Computed values

[Ga(C<sub>4</sub>H<sub>5</sub>NO<sub>4</sub>)(H<sub>2</sub>O)<sub>3</sub>]+ in water, octahedral, singlet, ligand bound by 1 amine N and 2 carboxyl O; ligand, in any protonation state: iminodiacetate by B3LYP-D4/C-PCM with no outer waters => shortest bond length from Ga to the ligand's carboxyl O 1.945 Å, longest bond length from Ga to the ligand's carboxyl O 1.951 Å, bond length from Ga to the ligand's amine N 2.073 Å, shortest bond length from Ga to water 2.011 Å, longest bond length from Ga to water 2.057 Å